formula, space group, system, method, remark, surface energy σ [J/m2]
Al2AsIn2Sb3 (11-20) surface, P3m1, 11.0-Å-thick slab, hybrid DFT (HSE06), doubtful: it includes the strain energy of another functional's geometry, 0.45
FeCo2Ni, P4mm, "(110) surface, 5.2 Å film", DFT (PBEsol), -, 2.88
Ce2N2Se, P-3m1, "(11-20) surface, 7.8 Å film", DFT (r2SCAN), -, 1.04
AlGa2Ni2 (11-20) surface, P-3m1, 8.0-Å-thick slab, HISS+SOC, doubtful: it includes the strain energy of another functional's geometry, 1.70
Nb4S2Se2Ta (001) surface, C2/m, 20.8-Å-thick slab, DFT (PBEsol), -, 0.91
La4Se5Sr (110) surface, I4/mmm, 12.1-Å-thick slab, HSEsol, doubtful: it includes the strain energy of another functional's geometry, 0.58
Rh2ScSi (100) surface, I4/mmm, 6.2-Å-thick slab, hybrid DFT (HSE06), doubtful: it includes the strain energy of another functional's geometry, 1.85
Sr4Ag, I4/m, "(001) surface, 4.0 Å film", PET-OMat-S (machine-learned potential), -, 0.40
Ga2Pd7Sc (100) surface, I4/mmm, 8.0-Å-thick slab, HISS, doubtful: it includes the strain energy of another functional's geometry, 1.50
WPt12, Im-3, "(001) surface, 11.1 Å film", MACE-MPA-0 (machine-learned potential), -, 1.92
BaCa2Mg, P4/mmm, "(110) surface, 5.5 Å film", DFT (PBEsol), -, 0.45
Pd3W (100) surface, I4/mmm, 3.8-Å-thick slab, DFT (PBEsol), -, 2.25
CaPd2Sc2 (100) surface, P4/mbm, 7.8-Å-thick slab, hybrid DFT (HSE06), doubtful: it includes the strain energy of another functional's geometry, 1.10
Al5AsPSb3 (010) surface, Imm2, 8.4-Å-thick slab, HSE12, doubtful: it includes the strain energy of another functional's geometry, 0.69
Pt4PdZn5, P4/mmm, "(110) surface, 8.0 Å film", DFT (r2SCAN), -, 1.76
FeMnNi3Pt (110) surface, P4mm, 7.4-Å-thick slab, vdW-DF-cx, doubtful: it includes the strain energy of another functional's geometry, 2.56